Calculated properties

- Ba2ThZr4N8 in I4/mmm, no. 139: DFT-r2SCAN cell volume per atom 16.0 Å³/atom
- ScCrF5 in Pnma, no. 62: r²SCAN+U cell volume per atom 14.7 Å³/atom
- Mn3Fe8O16 in Ama2, no. 40: r²SCAN+U heat of formation -1.75 eV atom⁻¹
- AgNbO4 in P21/c: DFT-r2SCAN cell volume per atom 11.7 Å³/atom
- Ti3RuC in P4/mmm, no. 123: DFT-r2SCAN cell volume per atom 13.5 Å³/atom
- Ba2NiPdO5 in C2/m, no. 12: r²SCAN+U mass per unit volume 6.06 g/cm^3, formation energy ΔEcp relative to the most competing phases 53 meV per atom
- Rb2NiSe3 in I4/mmm, no. 139: DFT-r2SCAN cell volume per atom 33.6 Å³/atom
- MgMoO in P4/nmm, no. 129: DFT-r2SCAN cell volume per atom 11.6 Å³/atom